Simulation summary

HSE06 predicts that interstitial-type H defect near the boundary of non-crystalline ZrO2 on non-crystalline Al2O3 (1.4 Å into the amorphous Al2O3 from interface 2, bonded to 1 O at charge +1, bonded to 1 Zr at charge -1) (remark: one site in one model; a metastable level; the H stays a proton, with its electrons on the stack's own atoms; this method missed its lab check; includes rebonding) has a vertical charge transition level above the VBM of amorphous ZrO2 (charge -1 → 0) of 0.36 eV, a reorganization energy in the final charge state, q = -1 → 0 of 3.02 eV and a mass-weighted displacement ΔQ between charge states 0 and -1 of 15.0 amu^½ Å.